DFT results

Ti-Mo-Cu compound Ti5MoCu2 (space group I4/mmm), point defect Ti(Mo)^{0}, 32-atom supercell; HISS; density of states within about 0.4 eV of the Fermi level: 0.882 states/eV per atom
Nb-Bi compound Nb3Bi (space group Pm-3n), point defect v(Bi)^{0}, 32-atom supercell; DFT (r2SCAN); density of states within about 0.4 eV of the Fermi level: 0.865 states/eV per atom
CSiTi2 (space group P63/mmc), point defect Sn(Si), 1 out of 8; DFT (LDA); density of states within about 0.4 eV of the Fermi level: 0.386 states/eV per atom
lanthanum palladium nickel antimonide (LaPdNiSb2) (space group P4/nmm); HISS; density of states within about 0.4 eV of the Fermi level: 0.314 states/eV per atom
Ni-Cu-Al compound NiCu3Al6 (space group P3m1); r2SCAN-L; density of states within about 0.4 eV of the Fermi level: 0.245 states/eV per atom
calcium palladium gallium phosphide (Ca2Pd7GaP3) (space group I-4m2), point defect Ca(Pd)^{0} (site 3 of 4), 26-atom supercell; r2SCAN+D3(BJ); density of states within about 0.4 eV of the Fermi level: 0.374 states/eV per atom
Ru-Pt-Ni-Al compound RuPtNi2Al2 (space group P4mm), point defect v(Ru)^{0}, 24-atom supercell; hybrid DFT (HSE06); density of states within about 0.4 eV of the Fermi level: 0.486 states/eV per atom
Sc4Ir2PdZn (space group R-3m), neutral Pd-on-Zn antisite, 32-atom cell; vdW-DF3-opt1; density of states within about 0.4 eV of the Fermi level: 0.571 states/eV per atom
Ag-Cu compound AgCu9 (space group Cmmm), point defect C(i)^{0}, 50-atom supercell; DFT (PBEsol); density of states within about 0.4 eV of the Fermi level: 0.295 states/eV per atom
strontium palladium phosphide (Sr2Pd4P3) (space group I-4m2), point defect Te(P) (4-fold site), 1 out of 15; HSE12; density of states within about 0.4 eV of the Fermi level: 0.245 states/eV per atom
OSiZr3 (space group Cmcm), point defect Pb(Zr) (site 2 of 2), 5.56% Pb doping; TM; density of states within about 0.4 eV of the Fermi level: 0.473 states/eV per atom
Al2La6NO (space group Fm-3m), point defect Si(Al), 1 out of 8; r2SCAN+SOC; density of states within about 0.4 eV of the Fermi level: 0.521 states/eV per atom
AgZn5 (space group P-62m), neutral Zn-on-Ag antisite, 36-atom cell; DFT (PBEsol) (remark: doubtful); density of states within about 0.4 eV of the Fermi level: 0.211 states/eV per atom
calcium bismuth oxide (Ca2BiO4) (space group Fd-3m), point defect v(O)^{0}, 56-atom supercell; DFT (PBEsol) (remark: doubtful: the cell isn't fully relaxed); density of states within about 0.4 eV of the Fermi level: 0.305 states/eV per atom
Zr2Pt3PdSi4 (space group P-4m2), neutral Pd interstitial, 40-atom cell; MS1; density of states within about 0.4 eV of the Fermi level: 0.393 states/eV per atom
ZrNbTe4 (space group P-3m1), neutral Zr vacancy, 24-atom cell; HSE06+D3(BJ); density of states within about 0.4 eV of the Fermi level: 0.550 states/eV per atom
tetragonal perovskite monostrontium ruthenate (space group I4/mcm), point defect Lu(Ru), 1 out of 8; DFT (r2SCAN); density of states within about 0.4 eV of the Fermi level: 0.217 states/eV per atom; spin polarisation near the Fermi level: -81.47 %; net spin moment of the cell: 15 μB; largest spin moment on one atom: 1.482 μB
Co-Ga-Sn compound Co3Ga2Sn2 (space group C2/m); DFT (PBEsol) (remark: doubtful: it relaxed to a cell whose proportions differ from the given one's by over 8%); density of states within about 0.4 eV of the Fermi level: 0.600 states/eV per atom; spin polarisation near the Fermi level: -3.76 %; largest spin moment on one atom: 0.393 μB
aluminum hafnium zirconium carbide (Al4HfZr2C6) (space group R-3m), point defect v(C)^{0} (next to 3 Al and 3 Zr), 52-atom supercell; DFT (PBEsol); density of states within about 0.4 eV of the Fermi level: 0.164 states/eV per atom
Ag-Cu-In-Bi compound AgCuIn2Bi2 (space group F222), point defect v(Ag)^{0}, 36-atom supercell; DFT (r2SCAN); density of states within about 0.4 eV of the Fermi level: 0.393 states/eV per atom
Ca-Pt-In-Ga compound Ca2Pt3InGa4 (space group P-4m2), point defect Pt(Ga)^{0} (site 1 of 3), 30-atom supercell; HISS; density of states within about 0.4 eV of the Fermi level: 0.353 states/eV per atom
hafnium cobalt phosphide (Hf6CoP2) (space group P31m); BEEF-vdW; density of states within about 0.4 eV of the Fermi level: 0.717 states/eV per atom
Ni-Cu-Al compound Ni4Cu3Al (space group Pmm2), point defect Ni(Al)^{0}, 32-atom supercell; DFT (r2SCAN); density of states within about 0.4 eV of the Fermi level: 0.876 states/eV per atom
alpha-tin(II) oxide, point defect Ti(Sn), 1 out of 16; DFT (r2SCAN); density of states within about 0.4 eV of the Fermi level: 0.137 states/eV per atom; spin polarisation near the Fermi level: 8.77 %; net spin moment of the cell: 0.933 μB; largest spin moment on one atom: 0.461 μB
Ni-Au-Sn compound Ni2AuSn4 (space group R-3m); DFT (r2SCAN); density of states within about 0.4 eV of the Fermi level: 0.359 states/eV per atom
Ti2V4Pd3 (space group Fmm2); hybrid DFT (HSE06); density of states within about 0.4 eV of the Fermi level: 0.883 states/eV per atom
SbSe4Y5 (space group C2/m), point defect Br(Se) (site 2 of 2), 1 out of 20; HLE17; density of states within about 0.4 eV of the Fermi level: 0.539 states/eV per atom
2H-TaSe2 (space group P63/mmc), Hf substituting for Ta, 1 in 8; DFT (r2SCAN) (remark: doubtful: the cells may differ in a second way, such as a distortion that only some of them made, so their differences needn't come from the stated change); density of states within about 0.4 eV of the Fermi level: 0.507 states/eV per atom
Al4AsGa4N7 (space group Cm); hybrid DFT (HSE06); density of states within about 0.4 eV of the Fermi level: 0.020 states/eV per atom
Mn-Ni compound MnNi3 (space group P63/mmc); hybrid DFT (HSE06) (remark: doubtful: the cells may be in different spin or electronic states, so their differences needn't come from the stated change); density of states within about 0.4 eV of the Fermi level: 0.367 states/eV per atom; spin polarisation near the Fermi level: -48.91 %; largest spin moment on one atom: 4.025 μB; vs observed: MnNi3 (phase not stated): ordered moment 3.2 μB (for Mn, ordered alloy, approximate, neutron diffraction and magnetization)
Ca5P2Sb (space group Fmmm), point defect Te(P), 1 out of 8; DFT (PBEsol); density of states within about 0.4 eV of the Fermi level: 0.301 states/eV per atom
ordered SrZn2In0.5Al1.5 (space group P-4m2); rev-vdW-DF2; density of states within about 0.4 eV of the Fermi level: 0.379 states/eV per atom